Relaxed structures from a DFT study of S on N's site next to Zr on Al's site in AlN (P63mc)

They can include metastable forms, forms that only their symmetry keeps from distorting, and reference structures, such as a clean host or a free molecule. Many lattices were held, and may come from another functional. Learned potentials proposed many of the starting structures, and made any amorphous part.

A supercell with the defect (79 Al, 79 N, 1 S and 1 Zr atoms, net moment 2 μB), relaxed in HSE06:
160
Lattice="-12.4285 0 0 6.2142 -5.3817 9.9579 -1.5536 13.4542 0" pbc="T T T"
Al -12.435 1.783 0.009
Al -9.311 1.78 0.003
Al -6.218 1.797 0.007
Al -3.108 1.804 0.011
Al -4.661 4.484 0.001
Al -6.206 7.165 0.006
Al -3.115 7.166 0.006
Al -7.766 9.877 0.014
Al -1.555 9.878 0.014
Al -12.426 12.559 0.007
Al -9.32 12.554 0.009
N -10.874 4.15 1.767
N -9.047 7.34 1.769
N -0.274 7.342 1.769
N -10.873 -0.904 1.902
N -7.759 -0.912 1.906
N -4.65 -0.877 1.897
N -1.576 -0.898 1.895
N -9.288 1.734 1.898
N -0.031 1.734 1.903
N -6.214 1.793 1.905
N -3.11 1.804 1.906
N -7.779 4.487 1.902
N -4.662 4.477 1.904
N -1.542 4.49 1.902
Zr -10.875 6.273 1.916
N -6.171 7.171 1.896
N -3.151 7.174 1.898
N -10.875 9.855 1.9
N -7.735 9.917 1.905
N -4.663 9.871 1.896
N -1.583 9.919 1.904
Al -10.872 0.889 2.479
Al -7.75 0.872 2.491
Al -4.657 0.909 2.489
Al -1.579 0.88 2.488
Al -9.31 3.523 2.486
Al -0.011 3.525 2.487
Al -6.219 3.587 2.488
Al -3.102 3.593 2.489
Al -7.722 6.296 2.49
Al -4.661 6.271 2.489
Al -1.599 6.299 2.49
Al -9.278 9.011 2.49
Al -6.211 8.965 2.476
Al -3.11 8.972 2.477
Al -0.044 9.012 2.492
Al -10.874 11.654 2.484
Al -7.745 11.683 2.489
Al -4.669 11.657 2.485
Al -1.569 11.688 2.483
S 1.552 6.275 4.344
N -9.322 -1.798 4.385
N -6.194 -1.771 4.391
N -3.116 -1.795 4.389
N -0.012 -1.767 4.383
N -7.747 0.876 4.392
N -4.658 0.907 4.391
N -1.579 0.883 4.389
N 1.555 0.886 4.386
N -9.295 3.524 4.393
N -0.027 3.525 4.394
N -6.218 3.585 4.391
N -3.104 3.591 4.392
N -7.711 6.284 4.398
N -4.661 6.272 4.387
N -1.611 6.287 4.398
N -9.286 9.027 4.398
N -6.209 8.966 4.385
N -3.111 8.973 4.388
N -0.037 9.028 4.401
Al -7.764 -0.912 4.967
Al -4.652 -0.878 4.984
Al -1.567 -0.9 4.969
Al 1.554 -0.904 4.975
Al -9.299 1.741 4.975
Al -0.022 1.741 4.973
Al -6.209 1.792 4.981
Al -3.113 1.799 4.982
Al -7.772 4.483 4.978
Al -4.662 4.484 4.966
Al -1.549 4.486 4.978
Al -6.174 7.178 4.986
Al -3.148 7.181 4.985
Al -7.732 9.907 4.975
Al -4.663 9.866 4.969
Al -1.587 9.915 4.982
Al 1.553 9.87 4.986
Al 1.554 4.211 5.076
Al -9.095 7.311 5.075
Al -0.227 7.313 5.077
N -6.207 -3.592 6.869
N -3.107 -3.599 6.865
N -0.007 -3.58 6.882
N 3.106 -3.589 6.886
N -7.774 -0.909 6.856
N -4.657 -0.892 6.889
N -1.55 -0.904 6.857
N 1.553 -0.903 6.875
N -6.212 1.793 6.887
N -3.109 1.796 6.887
N 0.003 1.785 6.867
N 3.104 1.785 6.868
N 1.554 4.442 6.929
N -7.779 4.49 6.873
N -4.661 4.496 6.857
N -1.541 4.491 6.873
N -9.291 7.195 6.927
N -6.209 7.177 6.886
N -3.112 7.176 6.883
N -0.031 7.199 6.929
Al -6.224 -1.799 7.443
Al -3.093 -1.806 7.44
Al -7.777 0.881 7.441
Al -1.545 0.883 7.442
Al -6.213 3.605 7.439
Al -3.108 3.607 7.44
Al 1.553 6.277 7.45
Al -0.003 -1.788 7.474
Al 3.106 -1.792 7.471
Al -4.659 0.9 7.494
Al 1.554 0.89 7.467
Al -0.018 3.567 7.496
Al 3.126 3.568 7.497
Al -7.75 6.273 7.498
Al -4.66 6.279 7.477
Al -1.571 6.273 7.498
Al -6.211 8.972 7.473
Al -3.109 8.97 7.473
Al -0.006 8.996 7.5
Al 3.111 8.993 7.497
N -6.249 -1.823 9.32
N -3.072 -1.826 9.318
N -1.518 0.878 9.318
N 4.625 0.879 9.318
N -6.221 3.634 9.317
N -3.101 3.634 9.319
N -4.661 -4.483 9.372
N -1.545 -4.494 9.368
N 1.554 -4.472 9.385
N 4.651 -4.482 9.38
N 0.001 -1.794 9.372
N 3.105 -1.791 9.37
N -4.66 0.897 9.415
N 1.554 0.892 9.36
N -0.008 3.58 9.384
N 3.115 3.582 9.385
N -7.768 6.287 9.382
N -4.66 6.283 9.374
N -1.552 6.284 9.381
N 1.55 6.276 9.353
Al -4.659 -1.01 9.873
Al -6.308 1.85 9.874
Al -3.013 1.85 9.874
Al -1.56 -0.896 9.95
Al 4.666 -0.895 9.95
Al -4.661 4.481 9.951
Al 1.552 4.483 9.956
Al 0.004 7.182 9.955
Al 3.098 7.176 9.955
